DFT results

compound	symmetry	functional	remark	E_mix (ref. LiNbO₃ and LiBiO₃, both R3̄) [meV per atom]
rhombohedral Li₂NbBiO₆ (lithium niobium bismuth oxide)	R3	MACE-MPA-0 (machine-learned potential)	doubtful: the cell and its end members may not have kept one structure	21.54